Ba3PbCl4F4 (space group P4mm), (111) surface by r2SCAN+rVV10 → surface energy 0.54 J m-2